Formula & Space group & Case & Functional & Remark & Result \\
\hline
tetragonal Ba$_{2}$AgZn$_{4}$Al$_{3}$ & P$\bar{4}$m2 & Cd incorporated on the Ag sublattice (Cd$_\text{Ag}$), sublattice concentration 1/4 & r2SCAN & - & lattice parameter along the a axis 4.642 angstrom; c 10.61 angstrom; ⟨d⟩ from the doped site to its 4 NNs 2.711 angstrom; volume change per atom 0.426 % \\
monoclinic Ge$_{10}$SiC & Cm & - & HSE06 & - & density of states within about 0.4 eV of the Fermi energy 0.050 states/eV per atom \\
cubic Sc$_{2}$Ir$_{6}$B (1 1 1) surface & Fm$\bar{3}$m & film thickness 9.2 Å & LDA & doubtful: it includes the strain energy of another functional's geometry & surface energy 3.0 J m⁻² \\
trigonal Nb$_{4}$Mo$_{3}$Ru$_{2}$ (0001) surface & P$\bar{3}$m1 & film thickness 8.2 Å & r2SCAN & - & density of states within about 0.2 eV of the Fermi energy 0.922 states/eV per atom \\
D022 Pd$_{3}$In & - & - & r2SCAN+rVV10 & - & density of states within about 0.4 eV of the Fermi energy 0.483 states/eV per atom \\
trigonal Ti$_{6}$Bi$_{2}$N (0001) surface & P$\bar{3}$m1 & film thickness 14.4 Å & vdW-DF2 & doubtful: it includes the strain energy of another functional's geometry & surface energy 1.1 J m⁻² \\
trigonal RaAs$_{2}$O$_{6}$ & P$\bar{3}$1m & - & r2SCAN+rVV10 & - & m$_{e}$* 0.40 m_0 \\
KTaO3 & C2/c & Ca substituting for K, 1 in 8 & r2SCAN & - & substitution energy E$_{sub}$ -0.9 eV \\
Hf2Zr2Al2C5 & Cm & Fe substituting for Al (4-fold site), 1 in 6 & LDA & - & density of states within about 0.4 eV of the Fermi energy 0.374 states/eV per atom \\
trigonal La$_{3}$P$_{2}$S & P$\bar{3}$m1 & - & MACE-MPA-0 (machine-learned potential) & - & elastic modulus C$_{44}$ 54.06 GPa; Poisson's ratio (Hill) 0.251; longitudinal wave velocity of the polycrystalline aggregate 5.033 km/s; v$_{t}$ (polycrystal) 2.902 km/s; Debye temperature from elastic wave velocities 319.7 K \\
AgSnInSe3 & Cmcm & (110) surface, 11.3 Å film & PBEsol & - & ionisation energy 5.3 eV \\
triclinic InGa$_{3}$AlSb$_{5}$ & P1 & - & B1WC & - & calculated widest band gap in the vicinity of the Fermi level 0.947 eV; calculated occupied-unoccupied gap 0.947 eV \\
3R-CuAlO$_{2}$ & - & Ni incorporated on the Al sublattice (Ni$_\text{Al}$), sublattice concentration 1/7 & r2SCAN+rVV10 & - & substitution energy E$_{sub}$ 5.3 eV \\
orthorhombic TiV$_{2}$Si$_{6}$ (0 0 1) surface & C222 & film thickness 19.1 Å & LDA & doubtful: it includes the strain energy of another functional's geometry & surface energy 2.5 J m⁻² \\
monoclinic Na$_{4}$MgGe$_{2}$Se$_{6}$ & C2 & - & PBEsol & - & E$_{f}$ -0.9 eV per atom \\
tetragonal La$_{2}$Ni$_{2}$O$_{5}$ (1 0 1) surface & P4$_{2}$/m & film thickness 8.3 Å & HISS+SOC & doubtful: it includes the strain energy of another functional's geometry & surface energy 1.3 J m⁻² \\
rhombohedral Rh$_{2}$NiAl$_{4}$ (10$\bar{1}$1) surface & R$\bar{3}$m & film thickness 14.1 Å & TM & - & workfunction 4.2 eV \\
GaAl4PAs4 & Imm2 & - & vdW-DF-cx & doubtful: it includes the strain energy of another functional's geometry & E$_{f}$ -0.4 eV per atom \\
tetragonal Ti$_{2}$PdNi$_{2}$ & P4/mbm & - & r2SCAN+rVV10 & - & density of states within about 0.2 eV of the Fermi energy 0.528 states/eV per atom \\
CsCdBiBr6 & P312 & - & PBEsol & - & frequency of the lowest Γ-point optical mode (negative values denote imaginary frequencies) 21.94 cm-1 \\
monoclinic K$_{2}$SrCd$_{2}$O$_{4}$ & C2/m & - & HSE06 & - & E$_{f}$ -1.5 eV per atom \\
Au$_{2}$Cu$_{3}$ & - & thin film exposing the (001) face, t ≈ 15 Å, outermost Au atoms replaced with Li & HSEsol+SOC & - & calculated band gap E$_{g}$ 0.0 eV \\
orthorhombic Y$_{7}$Pd$_{2}$Se$_{2}$ (0 1 0) surface & Imm2 & film thickness 7.6 Å & r2SCAN & - & surface energy 1.4 J m⁻² \\
cubic Fe$_{2}$GaAl & Fm$\bar{3}$m & neutral missing Fe atom (V$_\text{Fe}$), supercell of 32 atoms & HLE17 & - & density of states within about 0.4 eV of the Fermi energy 0.741 states/eV per atom; electron spin polarization in an energy window around E$_{F}$ -55.97 %; total spin magnetic moment of the cell 29.05 Bohr magnetons; maximum spin magnetic moment on a single atom 2.211 Bohr magnetons \\
tetragonal Co$_{2}$ZnAl$_{3}$ (1 0 1) surface & P4/mmm & film thickness 8.2 Å & r2SCAN & - & net magnetic moment μ 0.3 μ_B/atom \\
tetragonal Nb$_{7}$Mo & I4/mmm & Re incorporated on the Mo sublattice (Re$_\text{Mo}$), sublattice concentration 1/4 & HISS & - & density of states within about 0.4 eV of the Fermi energy 1.009 states/eV per atom \\
orthorhombic Cs$_{2}$AgAuBr$_{3}$Cl$_{3}$ & Fmm2 & - & PBEsol & - & directionally averaged hole effective mass (harmonic mean) 0.246 m_0; ΔE$_{mix}$ vs. I4/mmm Cs$_{2}$AgAuCl$_{6}$ and I4/mmm Cs$_{2}$AgAuBr$_{6}$ 3.282 meV atom⁻¹ \\
CaAg2Zn2 & I4/mmm & (100) surface, 6.2 Å film & r2SCAN & - & workfunction 3.6 eV \\
tetragonal YbRu$_{2}$Si$_{2}$ & I4/mmm & neutral missing Yb atom (V$_\text{Yb}$), 25-atom supercell, elemental reference states & PBEsol & - & E$_{f}$ 4.5 eV \\
tetragonal Ir$_{3}$Pt (1 1 0) surface & P4/mmm & film thickness 9.6 Å & PET-MAD-S 1.6 (machine-learned potential) & - & surface energy 2.7 J m⁻² \\
tetragonal MgRu$_{2}$Sn$_{2}$ & P4/mbm & - & PBEsol & - & density of states within about 0.4 eV of the Fermi energy 0.412 states/eV per atom \\
tetragonal Zn$_{2}$SnSiP$_{4}$ & I$\bar{4}$ & - & HSEsol & - & calculated widest band gap in the vicinity of the Fermi level 1.872 eV; calculated occupied-unoccupied gap 1.872 eV \\